wurtzite GaN, V(Ga)-mediated Y(Ga) diffusion, path: the lowest for long-range travel within one plane, charge -3; hybrid DFT (HSE06) (remark: a rival form or path lies close; not checked against measurements); minimum eigenvalue of ΔPij = Pij(saddle) − ⟨Pij(ground state)⟩, averaged over orientations, P being the elastic dipole tensor (positive for expansion): -4.0 eV; middle eigenvalue of ΔP = P_saddle − ⟨P_ground state⟩, with ⟨ ⟩ the average over orientations (positive for lattice expansion): 7.7 eV; maximum eigenvalue of the elastic dipole difference P_saddle − ⟨Pgs⟩, with ⟨ ⟩ the average over orientations (positive = expansive): 12.2 eV
alpha-Ti, V(Ti)-mediated Ge(Ti) diffusion, path: the lowest for long-range travel within one plane; DFT (PBEsol) (remark: a rival form or path lies close; this method missed its lab check); minimum eigenvalue of ΔPij = Pij(saddle) − ⟨Pij(ground state)⟩, averaged over orientations, P being the elastic dipole tensor (positive for expansion): -2.1 eV; middle eigenvalue of ΔP = P_saddle − ⟨P_ground state⟩, with ⟨ ⟩ the average over orientations (positive for lattice expansion): -0.9 eV; maximum eigenvalue of the elastic dipole difference P_saddle − ⟨Pgs⟩, with ⟨ ⟩ the average over orientations (positive = expansive): 9.1 eV
o-HfO2 (space group Pca2_1), Sn(i) migration, path: the lowest for long-range travel along one line, charge +4; DFT (PBEsol) (remark: depends on the cell's size; not checked against measurements); minimum eigenvalue of ΔPij = Pij(saddle) − ⟨Pij(ground state)⟩, averaged over orientations, P being the elastic dipole tensor (positive for expansion): -20.5 eV; middle eigenvalue of ΔP = P_saddle − ⟨P_ground state⟩, with ⟨ ⟩ the average over orientations (positive for lattice expansion): -2.7 eV; maximum eigenvalue of the elastic dipole difference P_saddle − ⟨Pgs⟩, with ⟨ ⟩ the average over orientations (positive = expansive): 16.6 eV
body-centered cubic Mo, F(i) migration, path: the lowest for long-range travel; DFT (PBEsol) (remark: this method missed its lab check); minimum eigenvalue of ΔPij = Pij(saddle) − ⟨Pij(ground state)⟩, averaged over orientations, P being the elastic dipole tensor (positive for expansion): -6.4 eV; middle eigenvalue of ΔP = P_saddle − ⟨P_ground state⟩, with ⟨ ⟩ the average over orientations (positive for lattice expansion): 1.2 eV; maximum eigenvalue of the elastic dipole difference P_saddle − ⟨Pgs⟩, with ⟨ ⟩ the average over orientations (positive = expansive): 5.5 eV
C54 TiSi2, V(Si)-mediated P(Si) diffusion, path: the lowest for long-range travel along one line; DFT (r2SCAN) (remark: a rival form or path lies close; not checked against measurements); minimum eigenvalue of ΔPij = Pij(saddle) − ⟨Pij(ground state)⟩, averaged over orientations, P being the elastic dipole tensor (positive for expansion): -2.8 eV; middle eigenvalue of ΔP = P_saddle − ⟨P_ground state⟩, with ⟨ ⟩ the average over orientations (positive for lattice expansion): 2.6 eV; maximum eigenvalue of the elastic dipole difference P_saddle − ⟨Pgs⟩, with ⟨ ⟩ the average over orientations (positive = expansive): 6.3 eV
wurtzite ZnO (space group P63mc), In migration by the vacancy mechanism, path: the lowest for long-range travel within one plane, on Zn's site, paired with a vacancy of Zn, charge -1; DFT (r2SCAN) (remark: a rival form or path lies close; not checked against measurements); minimum eigenvalue of ΔPij = Pij(saddle) − ⟨Pij(ground state)⟩, averaged over orientations, P being the elastic dipole tensor (positive for expansion): -1.8 eV; middle eigenvalue of ΔP = P_saddle − ⟨P_ground state⟩, with ⟨ ⟩ the average over orientations (positive for lattice expansion): 0.7 eV; maximum eigenvalue of the elastic dipole difference P_saddle − ⟨Pgs⟩, with ⟨ ⟩ the average over orientations (positive = expansive): 7.2 eV
cubic diamond (C), Ag(i) migration, path: the lowest for long-range travel, charge +1; DFT (r2SCAN) (remark: this method missed its lab check); minimum eigenvalue of ΔPij = Pij(saddle) − ⟨Pij(ground state)⟩, averaged over orientations, P being the elastic dipole tensor (positive for expansion): -34.7 eV; middle eigenvalue of ΔP = P_saddle − ⟨P_ground state⟩, with ⟨ ⟩ the average over orientations (positive for lattice expansion): -0.7 eV; maximum eigenvalue of the elastic dipole difference P_saddle − ⟨Pgs⟩, with ⟨ ⟩ the average over orientations (positive = expansive): 36.0 eV
rutile SnO2, Ga(i) migration, path: the lowest for long-range travel along one line, charge +3; DFT (PBEsol) (remark: not checked against measurements); minimum eigenvalue of ΔPij = Pij(saddle) − ⟨Pij(ground state)⟩, averaged over orientations, P being the elastic dipole tensor (positive for expansion): 2.2 eV; middle eigenvalue of ΔP = P_saddle − ⟨P_ground state⟩, with ⟨ ⟩ the average over orientations (positive for lattice expansion): 2.2 eV; maximum eigenvalue of the elastic dipole difference P_saddle − ⟨Pgs⟩, with ⟨ ⟩ the average over orientations (positive = expansive): 3.9 eV